Calculations on Mg₂LaNbO₆ in I4/m with r2SCAN+rVV10 (remark: doubtful) yield a hole effective mass (harmonic mean over directions) of 1.368 mₑ.
With r2SCAN+rVV10, we obtain for CsRb₃Co₂O₄ in Amm2 (remark: doubtful) a hole effective mass (harmonic mean over directions) of 1.187 mₑ.